PBEsol on HSE06 geometries predicts that F(O) in rutile (titanium(IV) oxide) (charge 0, spin 1/2, about Cs symmetry, nucleus: Ti with 6 O at 1.91 to 2.03 Å, 3.54 Å from the atom with the most spin) (remark: hardly checked against measurements for such a metal; the orbital term is left out, and may be large) has an axial component of the ⁴⁷Ti hyperfine tensor, (A∥ − a_iso)/2 of -0.51 MHz. PBEsol on HSE06 geometries gives the Ti(Hf)-Va(O) associate in baddeleyite-type hafnium dioxide (charge -2, spin 1, on the O site with 4 Hf at a mean 2.20 Å, about C1 symmetry, nucleus: Ti with 6 O at 2.13 to 2.29 Å, part of the defect and with the most spin) (remark: transition-metal guests' couplings missed their lab check; the orbital term is left out, and may be large) an axial component of the ⁴⁷Ti hyperfine tensor, (A∥ − a_iso)/2 of 2.65 MHz.